DFT results

KFeP (No. 129) by r2SCAN+rVV10 → shear modulus of elasticity 25 GPa, tensile modulus 60 GPa
Ca3BeCo16O32 (P1) by r2SCAN+U → shear modulus of elasticity 62 GPa, tensile modulus 156 GPa
K3Nb(O2)4 (I-42m) by r²SCAN → shear modulus of elasticity 19 GPa, tensile modulus 48 GPa
In4GeSb2Te (No. 121) by r²SCAN → shear modulus of elasticity 21 GPa, tensile modulus 55 GPa